When a NiSi(001) contact on 4H SiC(11-20) is calculated with r2SCAN+rVV10 with HSE06 band edges (remark: this method failed a lab check: a barrier's change between two metals on one substrate), the electron Schottky barrier is 1.49 eV and the hole Schottky barrier is 1.65 eV.
We ran r2SCAN+rVV10 with HSE06 band edges on a LaSn3(110) contact on CdGeAs2(110) (remark: this method failed a lab check: a barrier's change between two metals on one substrate) and found that its electron Schottky barrier is 0.12 eV and its hole Schottky barrier is 0.33 eV.